{"formula": "tetragonal Au2NiSn", "sg": "P4/mmm, #123", "xc": "DFT (LDA)", "calculated band gap [eV]": 0.0}
{"formula": "C26H16O2", "sg": "P21/c", "case": "+1% biaxial strain in the (010) plane", "xc": "r2SCAN+D3(BJ)-ATM", "remark": "doubtful: the cell isn't fully relaxed", "calculated band gap [eV]": 2.0}
{"formula": "triclinic C4N5S3", "sg": "P-1, #2", "xc": "sX-LDA", "calculated band gap [eV]": 0.0}
{"formula": "Heusler NbCo2Al", "sg": "Fm-3m", "case": "-1.5% uniaxial strain along [001]", "xc": "DFT-HSE06", "calculated band gap [eV]": 0.0}